First-principles data

| crystal | space group | theory | θ_D^el [K] |
|---|---|---|---|
| HfBi₃ | Cmcm, orthorhombic | DFT-PBEsol | 176.6 |
| HgIn₂PbI₄ | C2/m, monoclinic | PET-OMat-S+D3(BJ) (machine-learned potential) | 101.3 |